Computed values

## orthorhombic Lu2ZrO5 (lutetium zirconium oxide) [Cmcm, No. 63], (110) surface plane, 7.6 Å film
TASK results
ionisation energy: 5.53 eV

## tetragonal Co2PdSi2 (cobalt palladium silicide) [P4/mbm, No. 127], (100) surface plane, 6.6 Å film
r²SCAN+rVV10 results
surface energy σ: 2.43 J/m²

## V4Ni2P3, (010) film, about 10 Å thick ({10-10} on the underlying hexagonal axes), with Nb for the outermost V
HSE results
density of electronic states g(E) within roughly 0.2 eV on either side of the Fermi level: 0.457 states/eV per atom

## Zr2Sn3S5Se5 [Cm], sheet, 2 layers
r²SCAN+D3(BJ) results
theoretical E_gap: 0.38 eV